Computed values

| Crystal | Symmetry | Case | Theory | Remark | Result |
|---|---|---|---|---|---|
| AcInOSe₂ | P4/nmm, no. 129 | using the AcInOS₂ cell parameters | r²SCAN | - | directionally averaged hole effective mass (harmonic mean) 0.510 m_0 |
| cobalt nickel silicide CoNi₂Si₃ | P4/mmm, no. 123 | - | DFT-LDA | doubtful: it includes the strain energy of another functional's geometry | formation energy -0.44 eV per atom |
| cubic ScPb2TaO6 | Fm-3m | at 3 GPa | HSE | - | theoretical lowest direct bandgap 3.667 eV; directionally averaged hole effective mass (harmonic mean) 0.453 m_0 |
| Cu-Ga compound Cu₈Ga | I4/mmm, no. 139 | - | SevenNet-0 (machine-learned potential) | - | elastic tensor component C44 40.41 GPa; νH 0.394; speed of sound (longitudinal, polycrystalline) 4.373 km/s; polycrystalline transverse sound velocity 1.826 km/s; θD from elastic constants 267.4 K |
| Ti-Cr-Ni compound Ti₄CrNi₃ | P4/mmm, no. 123 | - | GGA-PBEsol | - | a-axis lattice constant 2.972 Å; cell length c 11.92 Å; density 6.616 g/cm³; ⟨dNN⟩ 2.563 Å |
| GdCoGa2 | Cmmm | - | r²SCAN | - | theoretical band gap 0.00 eV |
| ordered Cs₁.₅Rb₀.₂₅K₀.₂₅AuP | Cm, no. 8 | - | HSE | doubtful: it includes the strain energy of another functional's geometry | formation energy -0.47 eV per atom |
| Fe-Co-Pd compound Fe₂CoPd₉ | P4/mmm, no. 123 | - | PET-OMat-S (machine-learned potential) | - | bulk modulus 144 GPa |
| Ni2In | P-3m1 | - | GGA-PBEsol | - | mean density of states in a window of roughly ±0.2 eV centred on EF 0.660 states/eV per atom; structural energy difference relative to the P63/mmc form -27.16 meV per atom |
| C₁₁H₂₄Cl₆Ga₂Te₂ | P1̄, no. 2 | at a pressure of 1 GPa | r2SCAN+D4 | - | directionally averaged hole effective mass (harmonic mean) 5.538 m_0 |
| Sr-Rh-Hg-Ga compound SrRhHgGa₂ | P4/mmm, no. 123 | - | vdW-DF3-opt2 | - | frequency of the lowest Γ-point optical mode (negative values denote imaginary frequencies) 21.31 1/cm |
| GaO₃Si | P3̄1m, no. 162 | under +1.5% shear between [11̄00] and [0001] | HLE17 | - | theoretical lowest direct bandgap 4.363 eV |
| Cr-Co compound CrCo₂ | Cm, no. 8 | at a pressure of 4 GPa | r²SCAN | doubtful | mean density of states in a window of roughly ±0.2 eV centred on EF 1.010 states/eV per atom; spin polarization near EF -14.20 %; maximum local spin moment 1.353 μ_B |
| Sc-Zr-Co compound Sc₂ZrCo₃ | P4/mmm, no. 123 | - | HSEsol | doubtful | magnetic moment 0.25 μB per atom |
| LiNbFeSn | F-43m | - | PET-OMat-S (machine-learned potential) | - | formation energy -0.21 eV per atom |
| scandium indium telluride Sc₄In₃Te | Cmmm, no. 65 | - | AM05 | - | theoretical band gap 0.00 eV |
| ordered Na₀.₅Li₀.₅TaS₂ | P3̄m1, no. 164 | - | r2SCAN+D3(BJ) | - | frequency of the lowest Γ-point optical mode (negative values denote imaginary frequencies) 48.71 1/cm; direction-averaged optical dielectric constant 10.44; orientationally averaged refractive index in the long-wavelength limit 3.232 |
| lead cadmium selenide Pb₃CdSe₄ | Amm2, no. 38 | at a pressure of 1 GPa | r2SCAN+rVV10 | doubtful | absorption index k at 589 nm 1.608 |
| Fe-Pd compound Fe₃Pd₈ | C2/m, no. 12 | - | GGA-PBEsol | - | formation energy -0.08 eV per atom |
| ordered LiSn₀.₅Ge₀.₅S₂ | Cm, no. 8 | (100) plane strained biaxially by -1% | DFT-LDA | doubtful | directionally averaged hole effective mass (harmonic mean) 0.594 m_0 |
| As₂B₃InN₂ | Pmm2, no. 25 | - | DFT-LDA | - | theoretical band gap 0.27 eV |
| Zr-Ga compound Zr₃Ga₄ | Immm, no. 71 | +1% biaxial strain in (001), no Poisson relaxation | GGA-PBEsol | - | mean density of states in a window of roughly ±0.2 eV centred on EF 0.483 states/eV per atom; strain energy Es 2.842 meV per atom; average of the two in-plane principal stresses (tension taken as positive) 2.722 GPa |
| C₅NbSi₃Ti | P3m1, no. 156 | - | DFT-LDA | - | mean density of states in a window of roughly ±0.2 eV centred on EF 0.320 states/eV per atom |
| SrSiVSbO8 | P3 | - | mBEEF | - | cell volume per atom 13.6 Å³/atom |
| Nb-Mo compound NbMo₈ | I4/mmm, no. 139 | - | HSEsol | - | cell volume per atom 15.4 Å³/atom |
| tin platinum sulfide SnPt₃S₈ | C2/m, no. 12 | - | r2SCAN+rVV10 | - | CBM effective mass 0.50 m_0 |
| CuAgZnBr4 | P1 | P1 order with 67% unlike pairs | PET-OMAD-S (machine-learned potential) | - | bulk modulus 21 GPa |
| Co-Cu compound CoCu | P3̄m1, no. 164 | - | LDA+SOC | - | mean density of states in a window of roughly ±0.2 eV centred on EF 0.789 states/eV per atom; maximum local spin moment 1.550 μ_B; maximum on-site orbital magnetic moment (absolute value) 0.068 μ_B |
| As₂MgO₆ | P4̄2₁m, no. 113 | - | r²SCAN | - | bulk modulus 175 GPa |
| Bi₇SbTe₁₂ | Pm, no. 6 | - | HSE12 | - | theoretical lowest direct bandgap 1.120 eV |
| zirconium molybdenum oxide ZrMo₂O₈ | C2/m, no. 12 | +1.6% axial strain along [001] at fixed cross-section | r2SCAN+D3(BJ) | - | theoretical lowest direct bandgap 3.458 eV |
| palladium boride Pd₂B | Pnnm, no. 58 | at a pressure of 4 GPa | WC | - | mean density of states in a window of roughly ±0.2 eV centred on EF 0.275 states/eV per atom |